Simulation summary

According to r2SCAN+rVV10, Pb2Cs3I5Br2 (I4/mmm) has a nearest-neighbour Pb–Br distance of 2.91 Å, a nearest-neighbour Pb–I distance of 3.14 Å, a nearest-neighbour Cs–Br distance of 3.50 Å and a nearest-neighbour Cs–I distance of 4.00 Å.
According to r2SCAN meta-GGA, K2MgSi3O8 (P1) has a nearest-neighbour Si–O distance of 1.57 Å, a nearest-neighbour Mg–O distance of 1.93 Å and a nearest-neighbour K–O distance of 2.63 Å.
According to r2SCAN meta-GGA, ZnMg4Y (Pmma) has a nearest-neighbour Mg–Zn distance of 2.66 Å, a nearest-neighbour Y–Zn distance of 2.96 Å and a nearest-neighbour Mg–Mg distance of 3.03 Å.
According to r2SCAN meta-GGA, La2Pd4AuGa3 (P-4m2) has a nearest-neighbour Pd–Ga distance of 2.49 Å, a nearest-neighbour Pd–Au distance of 2.71 Å and a nearest-neighbour La–Pd distance of 3.17 Å.